MACE-MPA-0 (machine-learned potential) predicts that dolomite-type BaB2TiO6 (R-3) has a ΔHf of -2.97 eV atom⁻¹.
DFT (PBEsol) gives titanium monoxide (Fm-3m) a ΔHf of -2.48 eV atom⁻¹. Experiment gives it a formation enthalpy of -518.4 kJ/mol, or -2.6864 eV/atom (298 K, nonstoichiometric compound).
r²SCAN+rVV10 gives paraguanajuatite (bismuth triselenide) a ΔHf of -0.44 eV atom⁻¹. Experimentally, it has a formation enthalpy of -140.2 kJ/mol.
DFT (PBE) predicts that WCrN (P4/nmm) has a ΔHf of -0.14 eV atom⁻¹.
DFT (PBE) predicts that HfZrTi2S8 (Pm) (remark: doubtful: it includes the strain energy of another functional's geometry) has a ΔHf of -1.37 eV atom⁻¹.
PET-OMat-S+D3(BJ) (machine-learned potential) predicts that CsHgBr3 (P63mc) has a ΔHf of -1.26 eV atom⁻¹.
DFT (PBE) gives Pb2TiSnO6 (P4/mmm) a ΔHf of -1.85 eV atom⁻¹.
PBE+D3 predicts that ordered Hg0.25Zn0.75Te (P3m1) has a ΔHf of -0.34 eV atom⁻¹.
r2SCAN meta-GGA predicts that PbSi3C4 (Amm2) (Imm2 order) (remark: doubtful: it includes the strain energy of another functional's geometry) has a ΔHf of 0.26 eV atom⁻¹.
r2SCAN meta-GGA predicts that ordered Ti0.2Zr0.8N (Immm) has a ΔHf of -1.95 eV atom⁻¹.
DFT (PBE) predicts that HfWS5 (I4mm) has a ΔHf of -0.46 eV atom⁻¹.
r2SCAN meta-GGA gives IrMn (Cmmm) (remark: not the ground state) a ΔHf of -0.14 eV atom⁻¹.
DFT (PBEsol) predicts that CoPt2NiSi4 (Pm) has a ΔHf of -0.70 eV atom⁻¹.
SevenNet-0 (machine-learned potential) predicts that ordered Sn0.375Si0.625 (R3m) has a ΔHf of 0.15 eV atom⁻¹.
DFT (PBEsol) predicts that Mg4NPCl2 (I-4m2) has a ΔHf of -1.04 eV atom⁻¹.
DFT (PBE) predicts that InGa2PAs2 (I-4m2) (remark: doubtful: it includes the strain energy of another functional's geometry) has a ΔHf of -0.29 eV atom⁻¹.
DFT (PBEsol) predicts that InGaAlAs3 (Imm2) has a ΔHf of -0.30 eV atom⁻¹.
TPSS predicts that thortveitite-type indium disilicate (remark: doubtful: it includes the strain energy of another functional's geometry) has a ΔHf of -2.32 eV atom⁻¹.
PBE+D3(BJ) gives Ta3VTe8 (P3m1) a ΔHf of -0.31 eV atom⁻¹.
DFT (PBEsol) gives SrPbZrHfO6 (I-4) a ΔHf of -3.01 eV atom⁻¹.
RPBE predicts that C15 TaV2 (Fd-3m) has a ΔHf of -0.11 eV atom⁻¹.
DFT (PBE) predicts that Ru2Ni3Sn2 (Pnma) has a ΔHf of 0.09 eV atom⁻¹.
PBE+D3 predicts that cadmium(II) sulfide (P63/mmc) has a ΔHf of -0.58 eV atom⁻¹. Experimentally, CdS (hexagonal, P63mc) has a formation enthalpy of -161.9 kJ/mol.
DFT (PBEsol) predicts that Sn6Si5C (P3m1) has a ΔHf of 0.48 eV atom⁻¹.